Calculated properties

* RbAg₂Cl₃, (010) slab, ≈8-Å-thick layer, indices in the ordered crystal's lattice basis: HSE06 calculated band gap E_g 3.58 eV
* TiV₂Mo, (110) slab, t ≈ 9 Å, outermost Ti atoms replaced with Ta: HSE06 calculated band gap E_g 0.00 eV
* Ag₄CuS₂ (0001) surface in #166, film thickness 14.2 Å: BEEF-vdW calculated band gap E_g 0.00 eV
* Heusler MnPd₂Sn (110) surface, film thickness 6.7 Å: PBEsol calculated band gap E_g 0.00 eV
* BaMgO₂ in #62: MS0 calculated band gap E_g 3.82 eV
* Cs2AgCuO4 in Amm2: HSE06 calculated band gap E_g 2.93 eV
* Sc₅Co₄Cu (110) surface in #123, film thickness 8.7 Å: PBEsol calculated band gap E_g 0.00 eV
* ordered Al₀.₆₂₅Ga₀.₃₇₅P₀.₅As₀.₅ in #8: LDA calculated band gap E_g 0.39 eV
* Ta2Ti3NbW8Cr2 in Pm: HSE06 calculated band gap E_g 0.00 eV
* monoclinic GaTe in #12: rev-vdW-DF2 calculated band gap E_g 0.67 eV [observed: band gap 1.8 eV (layered, 0 K)]
* BeTlCl₃ (110) surface in #12, film thickness 13.5 Å: TASK calculated band gap E_g 6.34 eV
* AsSeCl in #11, two-dimensional (2D) nanosheet, 1-layer-thick film: r2SCAN+D3(BJ) calculated band gap E_g 1.36 eV
* RbSc₅Te₂Se₆ in #8: LDA calculated band gap E_g 0.52 eV
* LaAgCuGe2 in I-4m2, (100) surface, 6.4 Å film: HSE06 calculated band gap E_g 0.00 eV
* LuPtAl (010) surface in #62, film thickness 8.7 Å: HSEsol+SOC calculated band gap E_g 0.00 eV
* LaPtRhGe₂, (100) slab, thickness: approx. 8 Å, indexing: ordered cell, substitution: Ru for outermost Pt: HSE06 calculated band gap E_g 0.00 eV